With r²SCAN, we obtain for orthorhombic Hf6N2Po (space group C2221) a shear modulus of 72 GPa and a Young's modulus of 184 GPa.

With r²SCAN, we obtain for monoclinic Zr4As2O13 (space group C2) a theoretical band gap of 4.1 eV.

With r²SCAN, we obtain for hexagonal BaPtSb (space group P63/mmc) a volume of 30 Å³ per atom.

With r²SCAN, we obtain for orthorhombic KCuCO3 (space group Cmce) a density of 3.29 g/cm³, an energy above competing phases of 12 meV/atom and a cohesive energy of 4.95 eV/atom.

With r²SCAN+rVV10, we obtain for orthorhombic C3S2 (space group Cmce) a volume of 20 Å³ per atom.

Calculations on trigonal MoBTe3 (space group P-3m1) with r²SCAN+D4 yield a volume of 24 Å³ per atom.

With G0W0 from r²SCAN, we obtain for orthorhombic AlSi4C4N (space group Pmn21) a theoretical least direct gap by G0W0 with spin-orbit coupling of 2.73 eV and a theoretical excess of the least direct gap over the band gap by G0W0 with spin-orbit coupling of 0.05 eV.

Calculations on the rhombohedral Co2O3(01-12) surface (space group R-3c) (spin polarisation off) with r²SCAN+U yield a surface energy of 1.9 J/m².

Calculations on tetragonal BiAlSnO6 (space group P42nm) with HSE yield a theoretical least direct gap of 2.03 eV.

Calculations on the monoclinic Zr3WReOsSi3(111) surface (space group Pm) with r²SCAN yield a surface energy of 2.5 J/m².

With r²SCAN, we obtain for the (103) surface of MoIr5Pt3 (space group Imm2) a surface energy of 2.3 J/m².

Calculations on cubic YPd (space group Pm-3m) with r²SCAN yield a density of 7.58 g/cm³, an energy above competing phases of 34 meV/atom, a cohesive energy of 5.00 eV/atom and a states at Fermi level of 0.56 per eV per atom.

Calculations on the orthorhombic CuSi(001) surface (space group Immm) with r²SCAN yield an adsorption energy of H2O by r2SCAN of -0.32 eV.

Calculations on rhombohedral LaAlGe3O9 (space group R-3) with r²SCAN yield a formation energy of -2.4 eV per atom.

Calculations on orthorhombic CaThGe2 (space group Cmcm) with r²SCAN yield a density of 6.52 g/cm³, an energy above competing phases of 57 meV/atom, a cohesive energy of 4.72 eV/atom and a states at Fermi level of 0.35 per eV per atom.

Calculations on the rhombohedral Nb3ReOs(10-11) surface (space group R-3m) with r²SCAN yield a surface energy of 3.1 J/m².

With r²SCAN, we obtain for monoclinic TaW2Co2NiB3 (space group P21/c) (species: O2) an energy given off on taking up O2 of 7.85 eV per molecule and a mass that the first step takes up as O2 of 6.7 %.

With r²SCAN, we obtain for the rhombohedral TlGe52Bi(11-20) surface (space group R3m) a surface energy of 1.1 J/m².

Calculations on monoclinic ordered TlIn0.75Al0.25S2 (space group Cc) with HSE yield a complexity factor of the holes in HSE06 of 1.0, a hole mass in HSE06, in the lightest direction of 0.39 mₑ, a hole mass in HSE06, in the heaviest direction of 0.79 mₑ, a least vertical distance from the holes' band to the next, near its edge, in HSE06 of 0.27 eV, an assured complexity factor of the holes in HSE06 of 1.0 and an assured density-of-states mass of the holes in HSE06 of 0.57 mₑ.

Calculations on CaGa2Se2S2 (space group Cccm) with r²SCANh yield a formation energy of -1.3 eV per atom.

With r²SCAN, we obtain for hexagonal Zr3Ir3SiP2 (space group P-62m) a density of 11.15 g/cm³, a cohesive energy of 6.77 eV/atom and a states at Fermi level of 0.468 per eV per atom.

With r²SCAN, we obtain for Ti16Ru15Sb (space group R3m) a formation energy of -0.8 eV per atom.

Calculations on Sr4Th3Sn2As8 (space group R-3m) with HSEsol yield a theoretical band gap of 0.0 eV.

Calculations on tetragonal Pb15MoO16 (space group I4mm) with r²SCAN yield a density of 8.58 g/cm³ and a cohesive energy of 4.12 eV/atom.